DFT results

Crystal & System & Theory & Remark & Result \\
\hline
4H-silicon carbide & pair made of substitutional scandium on the silicon site and a carbon monovacancy, 4H polytype, charge +1, on the C site with 4 Si at 1.88 to 1.90 Å and the Si site with 4 C at 1.88 to 1.89 Å, atom: Si with 3 C at 1.83 to 1.86 Å, 2.0 Å from the defect & DFT-r2SCAN & the vacancy's electrons may be shared out unevenly & ground-state partial charge on silicon from Bader analysis 2.12 e; Bader charge difference Δq of Si (defective minus pristine crystal) -0.62 e \\
gaseous Y(C15H26NSi)(C4H14NSi2)2 (C15H26NSi has SMILES Cc1c(C)c(C)[c-]([Si](C)(C)N2CCCC2)c1C, C4H14NSi2 has SMILES C[SiH](C)[N-][SiH](C)C) & corresponding to the crystal of space group P21/c with a primitive cell of 4 formula units & rev-vdW-DF2 & - & permanent electric dipole moment (μ) 4.86 D; mean bond length ⟨d(Y–N)⟩ 2.387 Å; mean bond length ⟨d(Y–C)⟩ 2.685 Å \\